Simulation summary

1. La6SiTe7 [R3]: r²SCAN+rVV10 net spin moment 0.0 Bohr magnetons per atom
2. Ca8Ge15OsO40 [Pm]: r²SCANh (remark: the magnetic order is undecided) net spin moment 0.0 Bohr magnetons per atom
3. NaSr4SnSe2S2 [P2/c]: DFT (r2SCAN) net spin moment 0.0 Bohr magnetons per atom
4. Ti4Tc4Si7 [I4/mmm]: DFT (r2SCAN) net spin moment 0.0 Bohr magnetons per atom